Computed values

| Compound | Symmetry | System | experimental value | Method | Remark | Result |
|---|---|---|---|---|---|---|
| Fe2Ta4S5Se5 | #8 | treated as non-magnetic | - | PBE+D3(BJ) | - | volume per atom 19.8 Å3/atom |
| Mg2AsI | R3m | - | - | HSE06@PBE | - | theoretical band gap Eg 1.57 eV |
| YInTe2Cl2 | - | isolated sheet, in-plane strain: +4.8%, biaxial | - | revPBE | - | directionally averaged hole effective mass (harmonic mean) 0.931 m0 |
| Fe3Si | Fm-3m | at 20 GPa | Fe3Si (D0_3 (AlFe3 type), Fm-3m) at ambient pressure: ordered moment = 2.2 μB (for Fe, 0 K, C site) | r2SCAN | - | electronic density of states near the Fermi level (within about 0.2 eV) 0.660 states/eV per atom; mean Fermi velocity ⟨vF⟩ 3.971 10⁵ m/s; DOS spin polarization near EF -18.94 %; maximum site-projected spin moment 2.607 Bohr magnetons |
| zinc-blende cadmium sulfide | #216 | -0.75% (111) biaxial strain | unstrained CdS (hawleyite, F-43m): refractive index = 2.5 (at 589 nm); unstrained CdS (zincblende, F-43m): electronic permittivity = 5.27 | r2SCAN+D3(BJ)-ATM | - | ε∞ (isotropic average) 5.480; polarization-averaged long-wavelength refractive index 2.341 |
| lead zinc selenide PbZnSe2 | #166 | - | - | SevenNet-l3i5 (machine-learned potential) | - | volume per atom 24.2 Å3/atom |
| Tl3AsSe2S | #8 | +2.25% (001) biaxial strain | - | PBEsol | doubtful: the gap is so narrow that the bands may be inverted | directionally averaged hole effective mass (harmonic mean) 0.284 m0 |
| hafnium tungsten oxide HfWO5 | #51 | at 2.5 gigapascals | - | PBEsol | - | wavenumber of the lowest-lying optical phonon at the Brillouin zone centre (negative if imaginary) -207.9 cm^-1 |
| SbB3N4 | #25 | - | - | GFN1-xTB (tight binding) | - | wavenumber of the lowest-lying optical phonon at the Brillouin zone centre (negative if imaginary) -127.4 cm^-1 |
| GaAl3B2As6 | #8 | -1% (001) biaxial strain | - | PET-OMat-S (machine-learned potential) | - | volume per atom 19.8 Å3/atom |
| lanthanum cobalt germanide LaCo9Ge4 | #140 | - | - | PBE | - | maximum site-projected spin moment 1.210 Bohr magnetons |
| Pb4Sn2S4TeSe | #38 | - | - | PBE | - | volume per atom 29.6 Å3/atom |
| Ge2Si | #119 | under biaxial strain of +2% in the (110) plane, other dimensions fixed | - | rev-vdW-DF2 | - | wavenumber of the lowest-lying optical phonon at the Brillouin zone centre (negative if imaginary) 79.55 cm^-1 |
| Li2TlAl | Fm-3m | - | - | r2SCAN+rVV10 | doubtful | wavenumber of the lowest-lying optical phonon at the Brillouin zone centre (negative if imaginary) 126.6 cm^-1 |
| ordered Sc0.5Al0.5N | #12 | -0.8% (010) biaxial strain | - | PBEsol | without LO-TO splitting | maximum zone-center phonon frequency (no LO-TO splitting) 722 cm^-1 |
| Ti3Co3GeSi2 | #189 | +2% axial strain along [1-100] at fixed cross-section | - | MACE-MPA-0 (machine-learned potential) | - | energy difference ΔE with respect to the unstrained lattice 4.148 meV atom⁻¹; uniaxial stress σ (positive in tension) 4.828 GPa |